First-principles data

H/Ru(0001) (1 ML, fcc hollow), surface Ru atom (bonded to 2 H and 9 Ru, and to 2 C of the adsorbate; 0.2 Å above the adsorbate-free surface's top heavy atom) beside reacted C2H2 (turned into C2H3 (with H from the slab, on Ru)), adsorption density 0.99 nm⁻² by r2SCAN on r2SCAN+rVV10 geometries (remark: other products may be lower) -> Bader charge of Ru (ground state) 0.26 e, Bader charge of Ru (with the core hole, counting its charge) -0.07 e